We ran HSE06 on barium diselenide (BaSe2) [I4/mcm] and found that its theoretical bandgap energy is 1.74 eV.
When NaLi2TlI4 [Cmmm] is calculated with LDA (VWN), the theoretical bandgap energy is 2.87 eV.